Calculated properties

With r2SCAN+D3(BJ), we obtain for trigonal Ti3SO5 [#157] (remark: doubtful: the cell and its end members may not have kept one structure) an energy of mixing from TiS2 and TiO2 in the P-3m1 structure of 17.83 meV/atom. Calculations on cubic CaAu4Sb [#216] with GGA-PBEsol yield a formation energy of -0.41 eV per atom. With LDA, we obtain for cubic RuCu3 [#221] a volume of 11.6 Å³ per atom. Calculations on YLuO3 [R32] with GGA-PBEsol (remark: doubtful) yield a hole mass (harmonic mean over directions) of 1.911 m_e. Calculations on hexagonal SrPd2Al3 [#191] with PET-MAD-S 1.6 (machine-learned potential) yield a formation energy of -0.74 eV per atom. With SG4, we obtain for rhombohedral Be3Zn2SeTe4 [#160] a volume of 23.1 Å³ per atom. With optB88-vdW, we obtain for tetragonal CsCaP [#129] (+1% biaxial strain in the (001) plane, other dimensions held) an energy relative to the unstrained cell of 1.365 meV/atom and a mean in-plane stress, positive in tension of 0.612 GPa. Calculations on triclinic ordered Ta0.5Nb0.5Mo4 [#2] with HSE yield a density of states within about 0.4 eV of the Fermi level of 0.386 states/eV per atom and a highest zone-centre vibration of the computed cell of 276.4 cm⁻¹.